Crystal & System & Theory & Remark & Result \\
\hline
uncovered (110) face of molybdenum & Si atom (bonded to O and 3 C) of intact adsorbed SiMe3(OH), 0.89 nm⁻² coverage & RPBE ΔSCF on r²SCAN+rVV10 geometries & not checked against measurements; the hole is probably overscreened in this small cell & core-level Si 2p3/2 binding-energy shift (relative to Si bonded to O and 3 C in gaseous SiMe3(OH), after adding the adsorbate-free surface's work function) -0.35 eV \\
GaAs(100)-(2×2), ending in As dimers with one H each & Si atom (in C5H16NSi, which has no bond to the surface; bonded to 3 C and N) of reacted SiMe3(NMe2) (turned into C5H16NSi (with H from the slab, with no bond to the surface)), 0.78 nm⁻² coverage & HSE06 ΔSCF on r²SCAN+rVV10 geometries & not checked against measurements; other products may be lower & chemical shift of the silicon 2p3/2 binding energy relative to Si with one N and 3 C neighbours in N,N-dimethyltrimethylsilylamine vapour 1.26 eV \\
bare AlN(10-10) & Si atom (in Cl3Si; bonded to 3 Cl, and to N of the surface) of the adsorbed product of the step Si2Cl6 → SiCl3* + SiCl3* (SiCl3 = trichlorosilyl), coverage 1.08 per nm² & r²SCAN ΔSCF on r²SCAN+rVV10 geometries & not checked against measurements; the product may have lower forms & Si 2p3/2 binding energy shift relative to Si bonded to 3 Cl and Si in gas-phase Si$_{2}$Cl$_{6}$ -0.83 eV; ΔBE_initial-state(Si 2p3/2) vs. Si bonded to 3 Cl and Si in Si$_{2}$Cl$_{6}$(g) 0.19 eV; relaxation contribution to the Si 2p3/2 chemical shift, referenced to silicon bonded to 3 Cl and one Si in the free Si$_{2}$Cl$_{6}$ molecule -1.02 eV \\
beta-Ga$_{2}$O$_{3}$ (010) (clean surface) & Si atom (in F3Si; bonded to 3 F, and to O of the surface) of reacted SiF4 (split into F3Si (on Ga and O) and F (on Ga)), 0.73 nm⁻² coverage & HSE06 ΔSCF on r²SCAN+rVV10 geometries & not checked against measurements; the surface is metastable, as it has a lower form; other products may be lower & ΔE$_{B}$(Si 2p3/2) relative to Si bound to 4 F in SiF$_{4}$(g) -1.58 eV \\